DFT-r2SCAN run on ScPdP (#62) finished: ΔHf = -1.35 eV atom⁻¹
rev-vdW-DF2 run on Sc6SiGe2Br6 (C2/m) finished: ΔHf = -1.51 eV atom⁻¹
vdW-DF-C09 run on Ni4InSb (#63) (remark: doubtful: it includes the strain energy of another functional's geometry) finished: ΔHf = -0.09 eV atom⁻¹
BEEF-vdW run on Y8CuAu5Zn2 (I4/mmm) (remark: doubtful: it includes the strain energy of another functional's geometry) finished: ΔHf = -0.65 eV atom⁻¹
DFT-r2SCAN run on YSc2Te4 (#12) finished: ΔHf = -1.52 eV atom⁻¹
PET-OMat-S (machine-learned potential) run on Ni3Ag6InSb (#8) finished: ΔHf = 0.11 eV atom⁻¹
SOGGA run on BaSrCa6Se8 (Imm2) finished: ΔHf = -1.95 eV atom⁻¹
DFT-HSE06 run on Zr6RuS (P-1) (remark: doubtful: it includes the strain energy of another functional's geometry) finished: ΔHf = -0.55 eV atom⁻¹